Q: What does GGA-PBEsol give for As diffusion along the Σ11 (113)[1-10] symmetric tilt grain boundary in fcc Ir (remark: the same calculation in r2SCAN missed its lab check)?
A: The energy of the substitutional As above the most stable state of As there is 0.00 eV and the energy of the pair of substitutional As and a vacancy on Ir sites above the most stable state of As there is 0.98 eV.